First-principles data

## diamond cubic Si [Fd-3m], Pt on Si's site next to interstitial O, charge -1, spin 1/2, about Cs symmetry, nucleus: Si with 4 Si at 2.36 to 2.37 Å, 5.92 Å from the atom with the most spin, mean of 2 alike
HSE06 hybrid DFT results
remark: sensitive to the k-mesh; rough, as it's sensitive to the k-mesh; the isotropic part lacks core polarization
A_iso(²⁹Si): -34.0 MHz
A_dip(²⁹Si) (A∥ = A_iso + 2A_dip): -4.11 MHz